{"formula": "SiGe", "sg": "F-43m", "case": "Ge primary knock-on atom (PKA), struck atom bonded to 4 Si, 144 atoms per cell, 0 K, momentum transfer along [0.17 -1 0.01], 48° off the direction to a bonded atom, Si lying 4.3 Å downrange at a lateral offset of 1.6 Å", "xc": "r2SCAN molecular dynamics", "highest kinetic energy reached by any atom except the primary knock-on atom after a recoil of 18.8 eV [eV]": 2.3, "highest kinetic energy reached by any atom except the primary knock-on atom after a recoil of 20.6 eV [eV]": 3.4}
{"formula": "germanium (Ge)", "sg": "Fd-3m", "case": "Ge primary knock-on atom (PKA), struck atom bonded to 4 Ge, 144 atoms per cell, 0 K, momentum transfer along [-0.04 -0.73 1], 35° off the direction to a bonded atom, Ge lying 4.0 Å downrange at a lateral offset of 0.6 Å", "xc": "r2SCAN molecular dynamics", "highest kinetic energy reached by any atom except the primary knock-on atom after a recoil of 51.4 eV [eV]": 15.1}
{"formula": "MgO", "sg": "Fm-3m", "case": "recoiling Mg atom, bonded to 6 O, 184-atom cell at 0 K, kicked about 3° off [100], 3° from pointing at a bonded neighbour, on a line that passes 0.1 Å from the O atom 2.1 Å ahead", "xc": "r2SCAN molecular dynamics", "highest kinetic energy reached by any atom except the primary knock-on atom after a recoil of 74 eV [eV]": 50.1, "highest kinetic energy reached by any atom except the primary knock-on atom after a recoil of 88.7 eV [eV]": 60.8, "highest kinetic energy reached by any atom except the primary knock-on atom after a recoil of 106 eV [eV]": 73.6, "highest kinetic energy reached by any atom except the primary knock-on atom after a recoil of 117 eV [eV]": 81.3, "highest kinetic energy reached by any atom except the primary knock-on atom after a recoil of 128 eV [eV]": 89.1}
{"formula": "Si3N4", "case": "recoiling N atom, β-Si3N4 structure, on a threefold axis, bonded to 3 Si, 182-atom cell at 0 K, kicked along [-0.73 0.22 0.51 1], 40° from pointing at a bonded neighbour, on a line that passes 0.4 Å from the Si atom 4.3 Å ahead", "xc": "r2SCAN molecular dynamics", "highest kinetic energy reached by any atom except the primary knock-on atom after a recoil of 11.9 eV [eV]": 1.8, "highest kinetic energy reached by any atom except the primary knock-on atom after a recoil of 14.3 eV [eV]": 2.0, "highest kinetic energy reached by any atom except the primary knock-on atom after a recoil of 15.7 eV [eV]": 2.1, "highest kinetic energy reached by any atom except the primary knock-on atom after a recoil of 17.2 eV [eV]": 2.3, "highest kinetic energy reached by any atom except the primary knock-on atom after a recoil of 20.6 eV [eV]": 2.5, "highest kinetic energy reached by any atom except the primary knock-on atom after a recoil of 24.8 eV [eV]": 3.5}
{"formula": "carbon (C)", "sg": "Fd-3m", "case": "C primary knock-on atom (PKA), struck atom bonded to 4 C, 184 atoms per cell, 0 K, momentum transfer along [-1 -0.48 0.9], 16° off the direction to a bonded atom, C lying 1.5 Å downrange at a lateral offset of 0.4 Å", "xc": "r2SCAN molecular dynamics", "highest kinetic energy reached by any atom except the primary knock-on atom after a recoil of 11.9 eV [eV]": 4.2, "highest kinetic energy reached by any atom except the primary knock-on atom after a recoil of 20.6 eV [eV]": 8.4, "highest kinetic energy reached by any atom except the primary knock-on atom after a recoil of 24.8 eV [eV]": 10.7, "highest kinetic energy reached by any atom except the primary knock-on atom after a recoil of 29.7 eV [eV]": 13.1, "highest kinetic energy reached by any atom except the primary knock-on atom after a recoil of 35.7 eV [eV]": 16.4, "highest kinetic energy reached by any atom except the primary knock-on atom after a recoil of 42.8 eV [eV]": 20.2}
{"formula": "aluminium oxide (Al2O3)", "case": "O primary knock-on atom (PKA), corundum lattice, primary knock-on atom with 4 bonds to Al, 190-atom simulation cell at 0 K, initial velocity along [-0.23 1 -0.77 0.51], 55° off the direction of a bond partner, impact parameter 0.7 Å for the O atom 2.6 Å ahead", "xc": "r2SCAN molecular dynamics", "highest kinetic energy reached by any atom except the primary knock-on atom after a recoil of 35.7 eV [eV]": 6.6, "highest kinetic energy reached by any atom except the primary knock-on atom after a recoil of 39.1 eV [eV]": 7.8, "highest kinetic energy reached by any atom except the primary knock-on atom after a recoil of 42.8 eV [eV]": 9.0}
{"formula": "gallium(III) arsenide (GaAs)", "sg": "F-43m", "case": "As primary knock-on atom (PKA), T = 0 K, N = 144 atoms, CN = 4 (Ga), PKA direction [-0.08 -1 -0.75], 33° off the PKA→Ga bond vector, impact parameter b = 0.6 Å to As 4.0 Å ahead", "xc": "r2SCAN molecular dynamics", "highest kinetic energy reached by any atom except the primary knock-on atom after a recoil of 22.6 eV [eV]": 5.6, "highest kinetic energy reached by any atom except the primary knock-on atom after a recoil of 24.8 eV [eV]": 6.0}
{"formula": "silicon carbide (SiC)", "sg": "P6_3mc", "case": "Si primary knock-on atom (PKA), 4H polytype, PKA on one of the inequivalent sites, coordinated by 4 C, 192-atom supercell at 0 K, recoil direction about 3° from [10-10] and 17° from the direction to a bonded neighbor, impact parameter 0.5 Å with the C atom 1.8 Å ahead", "xc": "r2SCAN molecular dynamics", "highest kinetic energy reached by any atom except the primary knock-on atom after a recoil of 11.9 eV [eV]": 4.5, "highest kinetic energy reached by any atom except the primary knock-on atom after a recoil of 17.2 eV [eV]": 7.1, "highest kinetic energy reached by any atom except the primary knock-on atom after a recoil of 20.6 eV [eV]": 8.9, "highest kinetic energy reached by any atom except the primary knock-on atom after a recoil of 22.6 eV [eV]": 9.9, "highest kinetic energy reached by any atom except the primary knock-on atom after a recoil of 24.8 eV [eV]": 11.0, "highest kinetic energy reached by any atom except the primary knock-on atom after a recoil of 27.1 eV [eV]": 12.1}
{"formula": "silicon dioxide (SiO2)", "case": "O primary knock-on atom (PKA), alpha-quartz lattice, 180-atom simulation box at 0 K, [1 -0.75 -0.25 0.2] recoil from a site 2-fold coordinated by Si, 66° off head-on with a bonded neighbor, O atom 3.0 Å along and 1.4 Å off the launch line", "xc": "r2SCAN molecular dynamics", "remark": "may be off, as a trajectory didn't conserve energy well", "highest kinetic energy reached by any atom except the primary knock-on atom after a recoil of 15.7 eV [eV]": 0.8, "highest kinetic energy reached by any atom except the primary knock-on atom after a recoil of 17.2 eV [eV]": 1.1}
{"formula": "aluminum nitride (AlN)", "sg": "P6_3mc", "case": "Al primary knock-on atom (PKA), wurtzite (B4), 4-fold coordinated by N, 192-atom box at 0 K, initial momentum about 3° from antiparallel to one atom-to-neighbor bond vector, 67° from the bond vector toward a neighbor, polar angle 72° from the c axis, with the Al atom 4.2 Å ahead lying 1.3 Å off the recoil axis", "xc": "r2SCAN molecular dynamics", "highest kinetic energy reached by any atom except the primary knock-on atom after a recoil of 29.7 eV [eV]": 3.4}
{"formula": "silicon (Si)", "sg": "Fd-3m", "case": "Si primary knock-on atom (PKA), struck atom bonded to 4 Si, 144 atoms per cell, 0 K, momentum transfer along [1 -0.62 0.12], 43° off the direction to a bonded atom, Si lying 3.7 Å downrange at a lateral offset of 1.0 Å", "xc": "r2SCAN molecular dynamics", "highest kinetic energy reached by any atom except the primary knock-on atom after a recoil of 17.2 eV [eV]": 2.0}
{"formula": "hafnium dioxide (HfO2)", "case": "O primary knock-on atom (PKA), monoclinic baddeleyite structure, axes a < b < c, β = 99°, bonded to 4 Hf, 192-atom cell at 0 K, kicked along [0.17 -1 0.28], 30° from pointing at a bonded neighbour, on a line that passes 1.1 Å from the Hf atom 1.9 Å ahead", "xc": "r2SCAN molecular dynamics", "highest kinetic energy reached by any atom except the primary knock-on atom after a recoil of 11.9 eV [eV]": 2.3, "highest kinetic energy reached by any atom except the primary knock-on atom after a recoil of 17.2 eV [eV]": 3.9, "highest kinetic energy reached by any atom except the primary knock-on atom after a recoil of 24.8 eV [eV]": 6.3, "highest kinetic energy reached by any atom except the primary knock-on atom after a recoil of 29.7 eV [eV]": 6.9, "highest kinetic energy reached by any atom except the primary knock-on atom after a recoil of 32.6 eV [eV]": 6.5, "highest kinetic energy reached by any atom except the primary knock-on atom after a recoil of 35.7 eV [eV]": 7.6}
{"formula": "tungsten disulphide (WS2)", "case": "S primary knock-on atom (PKA), 2H polytype, bonded to 3 W, 150-atom cell at 0 K, at r2SCAN+rVV10's lattice, kicked about 3° off the line of one of its bonds, towards that neighbour, 3° from pointing at a bonded neighbour, 47° from the c axis, on a line that passes 0.1 Å from the W atom 2.4 Å ahead", "xc": "r2SCAN molecular dynamics", "highest kinetic energy reached by any atom except the primary knock-on atom after a recoil of 6.91 eV [eV]": 2.3, "highest kinetic energy reached by any atom except the primary knock-on atom after a recoil of 9.95 eV [eV]": 3.5, "highest kinetic energy reached by any atom except the primary knock-on atom after a recoil of 14.3 eV [eV]": 5.2, "highest kinetic energy reached by any atom except the primary knock-on atom after a recoil of 15.7 eV [eV]": 5.8, "highest kinetic energy reached by any atom except the primary knock-on atom after a recoil of 17.2 eV [eV]": 6.5}